At the r2SCAN+rVV10 level, zirconium substituting for bismuth in rhombohedral Bi<sub>2</sub>Se<sub>3</sub> [R-3m, no. 166] shows a closest zirconium–selenium distance, charge state +1 of 2.69 Å and a Zr displacement from the ideal lattice site, charge state +1 of 0.15 Å.